{"formula": "first intermediate in the aqueous cleavage of the Si-O bond of Si(OPO(OH)2)(OSiH3)2-OSiH3 (a cluster model of SiO2) by HF2⁻", "case": "3 further explicit waters, etchant at 1 mol/L, associative path; at this point: adduct", "xc": "B3LYP-D4/C-PCM", "angle between the newly formed bond and the leaving-group bond [°]": 90}